When the F_O–V_O pair in monoclinic hafnium oxide (charge 0, spin 1/2, on the O site with 4 Hf at a mean 2.20 Å and the O site with 3 Hf at a mean 2.08 Å, about C1 symmetry, nucleus: Hf with 7 O at 2.04 to 2.27 Å, 3.57 Å from the atom with the most spin) is calculated with DD-PBE0 on HSE06 geometries (remark: hardly checked against measurements for such a metal; the orbital term is left out, and may be large; the isotropic part lacks core polarization), the Hf-177 isotropic HFCC is 9.15 MHz and the ¹⁷⁷Hf anisotropic hyperfine parameter b (A∥ = a + 2b) is -0.33 MHz.

When Ta on Ti's site at the I2 stacking fault on (0001) in Ti in P63/mmc is calculated with r2SCAN (remark: not checked against measurements), the segregation energy at the site closest to the fault plane (negative = bound) is -0.200 eV.

We ran r2SCAN on m-phase HfO2 (P21/c) containing yttrium at 3.12% and tantalum at 3.12% of all cations (zero external stress, random alloy modelled by one Hf30YTaO64 SQS) (remark: not checked against measurements) and found that its total energy relative to the ferroelectric orthorhombic phase (Pca21) is -57.8 meV per formula unit.

We ran binary-encounter-Bethe (BEB) theory on Hartree-Fock orbitals with an ωB97M-V threshold on gaseous MoO2(OMe)2 (name: dimethoxodioxomolybdenum) (remark: not checked against measurements; Hartree-Fock's electronic state may differ from DFT's) and found that its electron-impact TICS at 12 eV is 0.0808 Å², its electron-impact TICS at 15 eV is 0.726 Å², its electron-impact TICS at 20 eV is 3.12 Å², its electron-impact TICS at 30 eV is 7.67 Å², its electron-impact TICS at 50 eV is 12.1 Å² and its electron-impact TICS at 70 eV is 13.7 Å².

When an N atom (bonded to 2 C, and to Al of the surface) of intact adsorbed pyridine on bare Al(111) (coverage 0.91 per nm²) is calculated with r2SCAN ΔSCF on r2SCAN+rVV10 geometries (remark: not checked against measurements), the core-level N 1s binding-energy shift (relative to N bonded to 2 C in gaseous pyridine, after adding the adsorbate-free surface's work function) is -1.11 eV, the initial-state part of the N 1s shift (relative to N bonded to 2 C in gaseous pyridine, after adding the adsorbate-free surface's work function) is 2.58 eV and the final-state (screening) part of the N 1s shift (relative to N bonded to 2 C in gaseous pyridine, after adding the adsorbate-free surface's work function) is -3.69 eV.

We ran ωB97M-V//ωB97X-D3(BJ) on the gas-phase reaction CoCp(CO) + SiH3NHSiH3 → CoH(N(SiH3)2)Cp(CO) (second reactant: a molecular model of an imide bridge; surface modeled: silicon nitride) (remark: not checked against measurements) and found that its 298 K activation enthalpy for the singlet channel measured from the separated-reactant asymptote is 79.6 kJ mol⁻¹.

When an O atom (bonded to 1 In, 1 Ga and 1 Zn; 2.85 Å from the defect) at an O vacancy holding one H (charge +1; as H on metal; the missing O was bonded to 2 In and 2 Zn; nearest metals Zn at 1.8 Å, Zn at 1.8 Å, In at 2.6 Å, In at 2.7 Å and Ga at 2.8 Å) in InGaZnO4 quenched into the amorphous state at 270 K ps⁻¹ is calculated with HSE06 on r2SCAN geometries (remark: such values missed their lab check; a learned potential made the glass; the sign means little, as η is near 1), the ¹⁷O quadrupolar coupling constant C_Q is -5.80 MHz.

When the gas-phase reaction Si(CH3)3(OCH3) + Si(OH)3(Si(OH)3) → Si(CH3)3(Si(OH)3) + Si(OH)3(OCH3) (second reactant: a molecular model of an oxygen vacancy, which is an Si-Si bond; surface modeled: silica) is calculated with transition-state theory with Eckart tunneling on ωB97M-V//ωB97X-D3(BJ) (remark: not checked against measurements), the common logarithm of the limiting high-pressure reaction probability per collision at 100 °C is -26.0, the common logarithm of the limiting high-pressure reaction probability per collision at 200 °C is -22.2, the common logarithm of the limiting high-pressure reaction probability per collision at 300 °C is -19.8 and the common logarithm of the limiting high-pressure reaction probability per collision at 400 °C is -18.1.